formula; space group; case; functional; remark; result; measured
IrIn6; P4/mmm; +3% biaxial strain in the (110) plane, other dimensions held; r2SCAN; -; calculated VBM–CBM gap 0.00 eV; -
Cu3Au-type HfPt3; -; (001) in-plane biaxial strain of -2.25%, no out-of-plane cell relaxation; PBEsol; -; softest optical mode frequency at q = 0 (negative if unstable) 125.3 cm-1; -
YInW2O8; P-3m1; -; evGW0@r²SCAN; -; calculated VBM–CBM gap 7.04 eV; -
ordered Ga0.75Al0.25P0.25As0.75; Pmm2; -; r²SCAN50; -; calculated VBM–CBM gap 4.04 eV; -
ordered NaAl0.5Ga0.5Se2; I-4; -; r2SCAN; -; low-frequency dielectric constant 8.1; -
Na4AuHCl2; P2/m; -; MACE-MPA-0 (machine-learned potential); -; volume 22.6 Å³/atom; -
ordered Mg0.6Zn0.4S; R-3m; -; r2SCAN; without LO-TO splitting; highest phonon wavenumber at q = 0 (without LO–TO splitting) 397 cm-1; -
InGa5P3Sb3; P3m1; lattice parameters set to InAl5P3Sb3 values; PBEsol; -; softest optical mode frequency at q = 0 (negative if unstable) 26.90 cm-1; -
Li2MgBr2Cl2; Cmmm; -; r²SCAN+D3(BJ)-ATM; -; volume 21.0 Å³/atom; -
Zr2V2CN3; Cmmm; -; HSE06; -; softest optical mode frequency at q = 0 (negative if unstable) 107.3 cm-1; -
NaCl; -; under biaxial strain of +0.8% in the (110) plane; r2SCAN; -; "density ρ 2.203 g/cm3; avg. NN distance r_NN 2.797 Å; smallest first-neighbour distance of chlorine 2.797 Å; longest Cl bond length in the first coordination shell 2.815 Å; strain perpendicular to the (110) plane -0.517 %"; unstrained NaCl (rock salt, Fm-3m): density 2.17 g/cm³
TiNbAlC; P6_3mc; -; PBEsol; -; formation enthalpy -0.70 eV/atom; -